DFT results

Q: What does DFT (PBEsol) give for tetragonal CoFe2Ni9 (space group P4/mmm) (in the CoPd2Ni9 lattice)?
A: The DOS near E_F (about ±0.4 eV) is 1.133 states/eV per atom, the spin polarization near the Fermi level is -68.55 % and the highest spin moment of any atom is 2.872 Bohr magnetons.